First-principles data

1. clean Al(100) surface after addition of 6.3 Cl/nm², recoil ejection of AlCl2 from the surface, kick along the outward normal to the group AlCl2 as a whole, which has 2 Al-Cl bonds to the surface and whose Al lies 1.81 Å below the highest atom, 1.27 nm² cell at 0 K: r²SCAN molecular dynamics (remark: not checked against measurements) est. post-escape outward K.E. of AlCl3 (recoil energy 2.807 eV) 0.09 eV, est. post-escape outward K.E. of AlCl3 (recoil energy 4.679 eV) 1.95 eV